| Crystal | Space group | Method | Result |
|---|---|---|---|
| TbCuZn | Pnma | GGA-PBE | shear modulus G 17 GPa; modulus of elasticity 48 GPa |
| TiVAl2 | P4/mmm | r²SCAN | shear modulus G 79.3 GPa; modulus of elasticity 199 GPa |
| Y2TcOs3 | P63/mmc | r²SCAN | shear modulus G 35 GPa; modulus of elasticity 101 GPa |
| HfTiMo | Cmcm | GGA-PBE | shear modulus G 42 GPa; modulus of elasticity 115 GPa |
| MnTc2N3 | P4/mmm | r²SCAN | shear modulus G 167 GPa; modulus of elasticity 420 GPa |
| La2Pd2In | P4/mbm | r²SCAN | shear modulus G 28 GPa; modulus of elasticity 74 GPa |
| V3Mn3B2C | P-62m | GGA-PBE | shear modulus G 204.7 GPa |
| NaNH2 | I-4 | r²SCAN | shear modulus G 6.7 GPa; modulus of elasticity 17 GPa |
| LiPd2ScTe2 | P-4m2 | r²SCAN | shear modulus G 31 GPa; modulus of elasticity 81 GPa |
| TiFe2Ge2 | I4/mmm | r²SCAN | shear modulus G 36 GPa; modulus of elasticity 98 GPa |
| TmNi2B2C | I4/mmm | GGA-PBE | shear modulus G 75.3 GPa; modulus of elasticity 200 GPa |
| YRhGa | Pnma | GGA-PBE | shear modulus G 28.6 GPa; modulus of elasticity 79 GPa |